{"formula": "bixbyite In2O3", "sg": "Ia-3", "case": "Au on In's site, charge +1, spin 1/2, on the In site with 6 O at a mean 2.18 Å, about Ci symmetry, nucleus: In with 6 O at 2.12 to 2.27 Å, 3.38 Å from the atom with the most spin, mean of 2 alike", "xc": "HSE", "remark": "this charge is never the stable one; the sign means little, as η is near 1", "¹¹⁵In nuclear quadrupole coupling constant [MHz]": 83.7, "asymmetry parameter η": 0.99}